Calculations on SiH2(NEt2)2 adsorbed on α-cristobalite SiO2(101) with 4.9 Si-CH3 per nm² (0.61 intact molecules per nm²) with HSE06-D3//r2SCAN+rVV10 (remark: not checked against measurements) yield an E$_{slab}$+ads − E$_{slab}$ − E$_{ads}$,free of -0.65 eV.